interstitial S in the W(100) subsurface, S: 1.2 at./nm², strongest-binding site 2.15–4.3 Å deep | BEEF-vdW on rescaled rev-vdW-DF2 geometries (remark: the same calculation in rev-vdW-DF2 missed its lab check on pure metals; a host atom moved far off its site) | E_abs (S reference: H₂S(g) − H₂(g), exothermic if < 0) 3.15 eV | energy referenced to sulfur adsorbed on the surface 6.13 eV
subsurface B_i at the Si-terminated hexagonal MoSi₂(10-11) surface, energetically most favourable site up to 2.15 Å into the slab, at 1.4 B atoms per square nanometre | BEEF-vdW on rescaled rev-vdW-DF2 geometries (remark: the same calculation in rev-vdW-DF2 missed its lab check on pure metals) | solution energy of boron with respect to gaseous BH₃ less 3/2 H₂ (exothermic negative) -0.30 eV | energy referenced to boron adsorbed on the surface 0.45 eV
interstitially dissolved carbon just under the stepped (211) face of rhodium, C: 1.4 at./nm², strongest-binding site 2.15–4.3 Å deep | rev-vdW-DF2 (remark: this method missed its lab check on pure metals) | C absorption energy relative to CH₄(g) − 2 H₂(g) (negative if exothermic) 2.03 eV | energy referenced to carbon adsorbed on the surface 1.13 eV
Cl at a subsurface interstitial site of Al-terminated θ-CuAl₂(001), Cl: 1.4 at./nm², strongest-binding site 2.15–5 Å deep | r2SCAN+rVV10 on rescaled rev-vdW-DF2 geometries (remark: the same calculation in rev-vdW-DF2 missed its lab check on pure metals; metastable, as a structure with a displaced host atom lies lower) | energy of absorption per Cl atom from HCl gas, releasing ½ H₂ gas (negative for exothermic uptake) 2.70 eV | energy referenced to chlorine adsorbed on the surface 4.30 eV